When BaZn2Ni (space group R3m) is calculated with DFT (LDA), the density of states within about 0.2 eV of the Fermi level is 0.666 states/eV per atom and the mean Fermi velocity is 4.548 10⁵ m/s.

We ran r2SCAN+D3(BJ) on Zn2AsBr (space group I-42d) and found that its static dielectric constant is 13.

When TaTiMo4 (space group P-3m1) is calculated with DFT (PBEsol), the resistivity times mean free path, ρλ (in the basal plane) is 7.308 10⁻¹⁶ Ω m², the resistivity times mean free path, ρλ (along c) is 7.107 10⁻¹⁶ Ω m², the Poisson's ratio (Hill average) is 0.350, the longitudinal speed of sound in a polycrystal is 5.598 km/s, the transverse speed of sound in a polycrystal is 2.687 km/s and the elastic Debye temperature is 359.8 K.

We ran DFT (PBEsol) on Na2Ga2SeTe3 (space group C2) and found that its hole mass (harmonic mean over directions) is 0.380 m_e.

When SrCd2Ga2 (space group I4/mmm) is calculated with MACE-MPA-0 (machine-learned potential), the formation energy is -0.4 eV per atom.

We ran DFT (r2SCAN) on Ni3ZnC (space group Pm-3m) and found that its lattice constant a is 3.732 Å, its density is 8.098 g/cm³, its mean distance to the nearest neighbour is 2.021 Å, its shortest distance from Zn to its first shell of neighbours is 2.639 Å and its longest distance from Zn to its first shell of neighbours is 2.639 Å.

When TlPN2 (space group Fd-3m) is calculated with PET-MAD-S 1.6 (machine-learned potential), the longitudinal speed of sound in a polycrystal is 6.408 km/s, the transverse speed of sound in a polycrystal is 3.585 km/s and the elastic Debye temperature is 503.1 K.

We ran DFT (r2SCAN) on CsCdClBr2 (space group P21/m) and found that its volume is 35 Å³ per atom.

We ran CHGNet 0.3.0 (machine-learned potential) on Zn3V2O8 (space group P-1) and found that its volume is 13 Å³ per atom.

We ran hybrid DFT (HSE06) on Cu2In (space group Cmcm) (+1.5% isotropic strain within the (001) plane) and found that its volume is 16 Å³ per atom.

When Sr3AlPO3 (space group P63/mmc) is calculated with r2SCAN+D4, the static dielectric constant is 31.

We ran DFT (r2SCAN) on Mg2SiO4 (space group P-3m1) (-2.4% uniaxial strain along [1-100]) and found that its theoretical band gap is 5.7 eV. Measurements on unstrained Mg2SiO4 (forsterite, Pnma) find a band gap of 7.8 eV.